Simulation summary

crystal & symmetry & case & measured & functional & remark & result \\
\hline
Cr3Ge & Fm-3m & - & - & r2SCAN meta-GGA & - & density of states within about 0.2 eV of the Fermi level 0.649 states/eV per atom; mean Fermi velocity 2.381 10⁵ m/s; spin polarisation near the Fermi level -90.65 %; largest spin moment on one atom 3.009 μB \\
MgTiPt6 & P4/mmm & - & - & r2SCAN meta-GGA & - & volume 15 Å³ per atom \\
trigonal AsB$_{4}$P$_{3}$ & P3m1 & - & - & PET-OMat-S (machine-learned potential) & - & bulk modulus 149 GPa \\
tetragonal Mg$_{7}$MnO$_{8}$ & P4/mmm & - & - & r2SCAN meta-GGA & doubtful & mean electron mass 0.55 electron masses \\
FeGa5 & I4/mcm & - & - & PET-OMat-S (machine-learned potential) & - & volume 16 Å³ per atom \\
tetragonal As$_{3}$Be$_{4}$Cs & P4/mmm & - & - & r2SCAN meta-GGA & - & energy of formation -0.4 eV per atom \\
tetragonal Al$_{2}$Pd$_{5}$Y & I4/mmm & at 20 GPa & - & DFT (PBEsol) & - & volume 14 Å³ per atom \\
monoclinic S & C2/c & +1.5% shear strain between [010] and [001] & - & r²SCAN+D3(BJ) & - & mean electron mass 0.46 electron masses \\
Cd4Zn4Se7Te & Pmm2 & +4.5% shear strain between [001] and [100] & - & PET-OMat-S (machine-learned potential) & - & energy relative to the unstrained cell 4.557 meV/atom; shear stress 1.190 GPa \\
orthorhombic CoCuMg$_{2}$N$_{2}$ & Pmmm & - & - & vdW-DF2 & - & density of states within about 0.4 eV of the Fermi level 0.326 states/eV per atom; largest spin moment on one atom 1.033 μB \\
weberite-type La$_{3}$O$_{7}$Ta & - & - & band gap 4.6 eV (orthorhombic weberite) & HSE06 hybrid DFT & - & theoretical smallest direct gap 5.054 eV \\
monoclinic Br$_{2}$Ga & C2/m & - & - & r²SCAN+rVV10 & - & longest distance from Br to its first shell of neighbours 2.481 Å \\